Computed values

1. Cu3 Si1 [Pm-3m]: GGA-PBEsol density of states within about 0.2 eV of the Fermi energy 0.284 states/eV per atom, average band velocity magnitude at EF 9.893 10⁵ m/s
2. PdZn5 [Cmmm], (010) surface, 11.5 Å film: r²SCAN (remark: doubtful) density of states within about 0.2 eV of the Fermi energy 0.247 states/eV per atom
3. PtBi2Se [R-3m], (11-20) surface, 5.9 Å film: GGA-PBEsol density of states within about 0.2 eV of the Fermi energy 0.517 states/eV per atom
4. Ag1 Y4 Zn1 [P4/mmm]: GGA-PBEsol density of states within about 0.2 eV of the Fermi energy 1.418 states/eV per atom
5. MoSi2-type Au2Al [I4/mmm]: HISS density of states within about 0.2 eV of the Fermi energy 0.200 states/eV per atom, average band velocity magnitude at EF 13.81 10⁵ m/s
6. Bi1 La2 Te1 [R-3m], (11-20) face, 6.9 Å thick: GGA-PBEsol density of states within about 0.2 eV of the Fermi energy 0.532 states/eV per atom
7. LaIrSn3 [I4mm], (100) surface, 4.8 Å film: GGA-PBEsol density of states within about 0.2 eV of the Fermi energy 0.837 states/eV per atom
8. In3 Zr1 [I4/mmm], (100) face, 10.6 Å thick: r²SCAN density of states within about 0.2 eV of the Fermi energy 0.681 states/eV per atom
9. Al1 Mn1 Si1 [P4/nmm]: GGA-PBEsol density of states within about 0.2 eV of the Fermi energy 0.528 states/eV per atom, spin polarisation in the vicinity of the Fermi level -56.44 %, largest on-site spin moment 1.590 Bohr magnetons
10. Mo1 Nb2 [I4/mmm], (001) face, 19.4 Å thick: MS-B86bl density of states within about 0.2 eV of the Fermi energy 0.991 states/eV per atom
11. Ba1 Co2 N2, film, in (101) orientation,, ≈8-Å-thick layer, indices in the ordered crystal's lattice basis: HSE density of states within about 0.2 eV of the Fermi energy 0.276 states/eV per atom
12. LaYAgZn [F-43m], (110) surface, 15.5 Å film: DFT-LDA density of states within about 0.2 eV of the Fermi energy 1.093 states/eV per atom
13. RuPt [P4/mmm], (110) surface, 7.6 Å film: vdW-DF3-opt1 density of states within about 0.2 eV of the Fermi energy 1.566 states/eV per atom
14. Nb2 Sn3 [Cmce], (001) face, 10.6 Å thick: r²SCAN density of states within about 0.2 eV of the Fermi energy 0.595 states/eV per atom
15. Ca2 Cu3, film, in (10-10) orientation,, thickness ≈ 11 Å, Eu substituted for the outermost Ca: HSE (remark: doubtful) density of states within about 0.2 eV of the Fermi energy 0.454 states/eV per atom
16. Nb2 Pd1 Si2 [P4/mbm], (100) face, 9.6 Å thick: HSE density of states within about 0.2 eV of the Fermi energy 0.550 states/eV per atom
17. HfPdCuIn [F-43m], (110) surface, 11.3 Å film: HSE density of states within about 0.2 eV of the Fermi energy 0.354 states/eV per atom
18. Cr1 Ir1 Ni1 [P21/m]: r²SCAN density of states within about 0.2 eV of the Fermi energy 0.765 states/eV per atom
19. CuFe2S3 [Pnma], (010) surface, 14.4 Å film: HSE density of states within about 0.2 eV of the Fermi energy 0.198 states/eV per atom
20. Ca1 Ga2 Pt2 Sc1 [P-3m1], (11-20) face, 6.6 Å thick: r²SCAN density of states within about 0.2 eV of the Fermi energy 0.906 states/eV per atom
21. Ba1 In1 Pt2 [P63/mmc], (10-10) face, 4.0 Å thick: r²SCAN+SOC (remark: doubtful) density of states within about 0.2 eV of the Fermi energy 0.801 states/eV per atom
22. Al1 Ca1 Cu2 [R3m], (11-20) face, 8.3 Å thick: r²SCAN density of states within about 0.2 eV of the Fermi energy 0.631 states/eV per atom
23. MgRhPdZn [F-43m]: HSE density of states within about 0.2 eV of the Fermi energy 0.193 states/eV per atom, average band velocity magnitude at EF 9.425 10⁵ m/s
24. Dy1 Se1, film, in (001) orientation,, around 12 Å in thickness: GGA-PBEsol density of states within about 0.2 eV of the Fermi energy 3.542 states/eV per atom, spin polarisation in the vicinity of the Fermi level -92.79 %, largest on-site spin moment 4.483 Bohr magnetons
25. La3PtTe2 [I4/mmm], (100) surface, 6.7 Å film: HSE density of states within about 0.2 eV of the Fermi energy 0.498 states/eV per atom
26. As2 Au4 Ba1 [C2/m]: HSE density of states within about 0.2 eV of the Fermi energy 0.198 states/eV per atom
27. Ag2 Co2 Cu1, film, in (001) orientation,, film thickness ~11 Å, plane indexed on the ordered lattice, In replacing the outermost Ag atoms: TM density of states within about 0.2 eV of the Fermi energy 0.842 states/eV per atom, spin polarisation in the vicinity of the Fermi level -55.13 %, largest on-site spin moment 1.792 Bohr magnetons
28. Hf2 Mg1 Zr1 [P4mm]: GGA-PBEsol density of states within about 0.2 eV of the Fermi energy 0.891 states/eV per atom, average band velocity magnitude at EF 2.975 10⁵ m/s, G_Hill 40.79 GPa, Hill-averaged Young's modulus 104.5 GPa, elastic constant C11 159.8 GPa, elastic constant C12 33.04 GPa
29. SrMgAgSn2 [I-4m2], (100) surface, 13.8 Å film: r²SCAN density of states within about 0.2 eV of the Fermi energy 0.243 states/eV per atom
30. Al3 Rh1 [P63/mmc], (0001) face, 15.5 Å thick: BLYP density of states within about 0.2 eV of the Fermi energy 0.475 states/eV per atom
31. P1 Sc1 Sr1, film, in (100) orientation,, film thickness ~10 Å, plane indexed on the ordered lattice, Sn replacing the outermost Sc atoms: GGA-PBEsol density of states within about 0.2 eV of the Fermi energy 0.876 states/eV per atom
32. Mg3 N3 W1 [Cmcm], (001) face, 8.9 Å thick: r²SCAN+D3(BJ)-ATM+SOC density of states within about 0.2 eV of the Fermi energy 0.273 states/eV per atom